Calculated properties

compound	space group	case	theory	reflectance (2500 nm) [%]	−ε$_1$/ε$_2$ at 2500 nm	lightness L*	a* (+ red, − green)	color coordinate b*	chroma √(a*² + b*²)
monoclinic Cu$_2$TiTe$_3$	C2/m, #12	wavelength: 2500, thickness: 10	r2SCAN+rVV10	45	0.00	71	0.00	0.0	0.0